DFT results

## a free-standing (101) film of 6 cation layers cut from tetragonal (P42/nmc) ZrO2, indexed on a 3.6 × 3.6 × 5.2 Å cell, bare, doped with 2 Lu for Zr and 1 O vacancy per 45 Å² cell, dopants in the outermost cation layer
r2SCAN+rVV10 results
remark: not checked against measurements; the k-mesh can miss a band edge; 4f levels left out
ionization potential (IP) at the face nearest the dopants: 6.62 eV
ionization energy at the surface far from the dopants: 6.93 eV
surface electron affinity on the side of the slab closer to the dopants: 2.57 eV
E_vac − E_CBM at the far surface: 2.87 eV
theoretical E_g (counting any surface states): 4.1 eV